Calculated properties

Q: What does ωB97M-V//r2SCAN+rVV10 give for SiMe3Cl adsorbed on GaN(10-10), with one F on each top Ga and one H on each top N (coverage 1.01 per nm², reacted: split into SiC3H9F (with F from the surface, unbound) and Cl (on Ga), 1 Si-Cl bond opened) (remark: not checked against measurements; other products may be lower)?
A: The reaction energy for chemisorption from the gas, with reaction at the surface (negative = exothermic) is -1.59 eV.

Task: estimate the LAK on r2SCAN geometries result for an O atom (bonded to 2 Ga and 1 Zn; 3.53 Å from the defect) at an O vacancy holding one H (charge -1; as H on metal; the missing O was bonded to 2 In and 2 Zn; nearest metals Zn at 1.8 Å, Zn at 1.9 Å, In at 2.4 Å, In at 3.1 Å and Zn at 3.5 Å) in amorphous In-Ga-Zn oxide (In:Ga:Zn = 2:1:3) (remark: such values missed their lab check; a learned potential made the glass; the structure isn't a minimum in HSE06; it may ionize in a larger cell; metals trap two of the electrons, and in HSE06 such forms are almost never as stable as charge +1).
Answer: C_Q (e²qQ/h) of ¹⁷O -3.85 MHz

Q: What does DFT (r2SCAN) give for an In atom (bonded to 5 O; 3.85 Å from the defect) at an O vacancy with one H 2.7 Å away (charge -1; as H on metal; the missing O was bonded to 2 In and 1 Ga; the metals nearest to the vacant site are In at 1.5 Å, Ga at 1.7 Å, In at 2.9 Å, Zn at 3.2 Å and In at 3.3 Å) in amorphous In-Ga-Zn oxide (In:Ga:Zn = 3:1:1) (remark: not checked against measurements; a learned potential made the glass; metals trap two of the electrons, and in HSE06 such forms are almost never as stable as charge +1; includes a lasting rearrangement of the glass; without the cell's charged background, about 0.2 eV higher per unit of positive charge; with the core hole its sign may differ)?
A: The ΔE$_B$(In 1s, initial state) with respect to the pristine-film In average is 0.12 eV and the initial-state indium 1s core-electron binding energy minus that of the same atom without the defect is -0.04 eV.

Q: What does r2SCAN ΔSCF on HSE06 geometries give for an In atom (bonded to 5 O at 2.03 to 2.50 Å; 2.4 Å from the defect's centre; 3.1 Å into the amorphous In2O3 from the interface) at an O vacancy (charge 0; 1.3 Å into the amorphous In2O3 from the interface) in a stack of bilayer of a-HfO$_2$ on top of a-In$_2$O$_3$ (remark: atoms' shifts narrowly missed their lab check; one small model of the interface)?
A: The In 3d binding energy shift with respect to the same atom without the defect is 0.01 eV.

Q: What does RPBE give for an ordered alloy with Bi substituting for 1 of 16 Mo atoms in Mo (molybdenum) in No. 229 (neutral Mo$_{15}$Bi supercell, space group Pm-3m)?
A: The mean a-axis lattice parameter in terms of the host cell is 3.207 Å.

Task: estimate the G0W0@ωB97X-D3(BJ)//ωB97X-D3(BJ) result for gaseous SeMe(NHtBu) (name: (tert-butylamido)(methyl)selenium).
Answer: binding energy of occupied level 13 counted down from the HOMO, degenerate levels counted once 19.9 eV

Q: What does r2SCAN-D4/SMD//B3LYP-D4 give for the aqueous cleavage of the Si-O bond of SiF3-OGa(OH)2(H2O) (a cluster model of a silicate of Ga) by HF (3 further explicit waters, etchant at 1 mol/L, associative path) (remark: this method missed its lab check; includes the metal's uptake of water; the metal may hold too few waters; forms with a further bridge, which can be much lower, were left out)?
A: The free energy of adduct intermediate IM3 with respect to the isolated reactants at 25 °C is -34.7 kJ/mol, the ΔG(INT4) vs. separated reactants (adduct, 25 °C) is -32.3 kJ/mol, the free energy of TS5 (Si-O bond breaking) at 25 °C with respect to the separated reactants is 0.0 kJ/mol and the Gibbs free energy of the product complex relative to the separated reactants at 25 °C is -17.0 kJ/mol.

Task: estimate the DFT (r2SCAN) result for a Ga atom (bonded to 4 O; 3.33 Å from the defect) at an O vacancy holding one H (charge +1; as H on metal; the missing O was bonded to 2 Ga and 1 Zn; nearest metals Zn at 1.9 Å, Ga at 2.0 Å, Ga at 3.1 Å, Zn at 3.3 Å and Zn at 3.5 Å) in amorphous ternary oxide containing gallium and zinc in a mole ratio of 1 to 1 (remark: such values missed their lab check; a learned potential made the glass).
Answer: ⁷¹Ga quadrupole coupling constant (C_Q) -20.0 MHz and asymmetry parameter η of the electric field gradient tensor 0.67

Q: What does r2SCAN on HSE06 geometries give for the hafnium-germanium pair (Hf$_{\mathrm{Zr}}$–Ge$_{\mathrm{Zr}}$) in monoclinic zirconia in No. 14 (charge -1, spin 1/2, about C1 symmetry, nucleus: Zr with 7 O at 2.04 to 2.28 Å, 3.65 Å from the atom with the most spin) (remark: this charge is never the stable one)?
A: The ⁹¹Zr nuclear quadrupole coupling constant (NQCC) is -21.4 MHz and the local spin population from Voronoi analysis is 0.012 electrons.

Q: What does DFT (r2SCAN) give for the 11 O atoms (those within 4 Å of the defect) at an O vacancy with one H 3.0 Å away (charge -1; as H on metal; the missing O was bonded to 2 In and 1 Zn; the metals nearest to the vacant site are In at 1.4 Å, In at 2.4 Å, Zn at 2.6 Å, Ga at 3.1 Å and In at 3.7 Å) in amorphous InGaZnO4 of low density (4.75 g/cm³) (remark: not checked against measurements; a learned potential made the glass; metals trap two of the electrons, and in HSE06 such forms are almost never as stable as charge +1; without the cell's charged background, about 0.2 eV higher per unit of positive charge)?
A: The mean O 1s ΔBE (initial state, same atoms, defective minus defect-free) is -0.30 eV.

Task: estimate the RPBE on r2SCAN geometries result for Sn dissolved in WN (tungsten mononitride) in No. 221 (rich limits from the elemental reference phases or the onset of spontaneous vacancy formation, neglecting secondary compound phases) (remark: not checked against measurements; this route is in doubt).
Answer: activation energy for interstitial diffusion at equilibrium under W-rich conditions, referenced to the most stable site 5.85 eV and activation energy for interstitial diffusion at equilibrium under N-rich conditions, referenced to the most stable site 6.32 eV

Q: What does binary-encounter-Bethe (BEB) theory on G0W0 levels//ωB97X-D3(BJ) give for gaseous BCl2(dmae) (name: dichloro(2-dimethylaminoethoxy)borane) (remark: this method missed its lab check)?
A: The peak electron-impact total ionization cross section (TICS) is 23.7 Å².

Q: What does transition-state theory with Eckart tunneling on CCSD(T)//ωB97X-D3(BJ) give for the gas-phase protolysis GaHF2 + H2 → GaH2F + HF (remark: the same calculation in ωB97M-V missed its lab check on rates; its basis overbinds saddles with such heavy atoms, so the barrier is probably too low)?
A: The log10 k at 100 °C (high-pressure limit, k in cm³ molecule⁻¹ s⁻¹) is -27.0, the log10 k at 200 °C (high-pressure limit, k in cm³ molecule⁻¹ s⁻¹) is -23.7, the log10 k at 300 °C (high-pressure limit, k in cm³ molecule⁻¹ s⁻¹) is -21.6 and the log10 k at 400 °C (high-pressure limit, k in cm³ molecule⁻¹ s⁻¹) is -20.1.

Q: What does ωB97M-V/SMD//B3LYP-D4 give for the first transition state in the aqueous cleavage of the Si-B bond of SiH2(OH)-BH3⁻ (a cluster model of boron-doped silicon) by OH⁻ with N(CH3)4⁺ (3 further explicit waters, etchant at 1 mol/L, its parts already together, direct path with no adduct; at this point: H transfer)?
A: The Wiberg bond order between the central Si and the leaving B is 0.86, the partial charge on the central Si from IAO population analysis is 1.01 e and the intrinsic atomic orbital (IAO) charge of the departing boron is -0.64 e.

Q: What does DFT (r2SCAN) give for a zinc-vacancy complex (V$_{\mathrm{Ag}}$–Zn$_{\mathrm{Ag}}$) in 3C-silver (at the global minimum of its migration energy profile) (remark: a rival form or path lies close; the same calculation in PBEsol missed its lab check)?
A: The minimum principal component of the elastic dipole tensor (positive = expansive) is -6.0 eV, the intermediate principal elastic dipole component (sign convention: positive = expansive) is -5.6 eV and the P$_1$ (elastic dipole principal values ordered P$_1$ ≥ P$_2$ ≥ P$_3$, positive for dilatation of the crystal) is -5.6 eV.

Q: What does DFT-LDA give for wurtzite AlN co-doped with Ga (16.7% of cation sites) and Y (16.7% of cation sites) (fully relaxed, one Al$_{32}$Ga$_8$Y$_8$N$_{48}$ SQS, uniform switching through the layered hexagonal (P6_3/mmc) structure) (remark: the same calculation in r2SCAN+rVV10 missed its lab check; real films switch at far lower fields)?
A: The homogeneous-switching coercive field from the path's steepest slope, forward is 26.1 MV/cm and the intrinsic coercive field from the maximum slope of the switching path, backward is 26.1 MV/cm.